DFT results

| Formula | Space group | Case | Functional | Remark | Result | lab value |
|---|---|---|---|---|---|---|
| SrHOI | P63mc | (11-20) surface, 6.3 Å thick | HSE06 | - | calculated bandgap energy 4.77 eV | - |
| rock-salt GaN | Fm-3m | (110) surface, 4.5 Å thick | optB88-vdW | doubtful | workfunction 4.89 eV | GaN (P63mc): work function 4.1 eV |
| Ca2In3 | Fdd2 | (100) surface, 10.8 Å thick | MS-PBEl | doubtful: it includes the strain energy of another functional's geometry | surface energy σ 0.69 J m-2 | - |
| HfSn2S6 | - | Bi substituting for Sn in a sheet, 1/8 substitution | r2SCAN | - | workfunction 6.75 eV | - |
| Au8Sn | I4/mmm | (001) surface, 8.2 Å film | r2SCAN | - | mean distance to the closest neighbouring atom 2.881 angstrom; height difference between the highest and lowest nuclei in the film 6.734 angstrom; shortest interatomic distance 2.842 angstrom | - |
| Ni3Al2AgCu9 | Cm | - | HISS | - | calculated bandgap energy 0.00 eV | - |
| Mg3PtAu2 | P4/mmm | (101) surface, 6.0 Å film | r2SCAN+SOC | - | electronic DOS in a window of about ±0.2 eV centered on the Fermi energy 0.349 states/eV per atom | - |
| TlMnCl3 | Pnma | (001) surface, 14.4 Å thick | PBEsol | - | largest on-site spin moment 4.392 μ_B | - |